Simulation summary

With r2SCAN meta-GGA, we obtain for an O atom (bonded to 2 Ga and 1 Zn at 1.83 to 1.94 Å) in InGaZnO4 (amorphous, low density, 4.75 g/cm³) (quenched sample no. 3, free of defects) (remark: such values missed their lab check; a learned potential made the glass) a ¹⁷O C_Q of 4.54 MHz and an electric-field-gradient (EFG) asymmetry η of 0.74.